Computed values

wurtzite-phase Al0.67Sc0.33N(0001) layer between two platinum (111) contacts held at the same potential, 8 cation planes thick, ordered alloy with zigzag chains of the rarer cation, fcc Pt strained to fit the film, single domain, with 1 N added for each outermost cation at its top interface, polarized away from the top interface; r2SCAN+rVV10 (remark: not checked against measurements; an interface reacted; includes any change in the interface's reconstruction); energy change from the stoichiometric interface (relative to N2 at 0 K, uncorrected) 1.44 eV per N added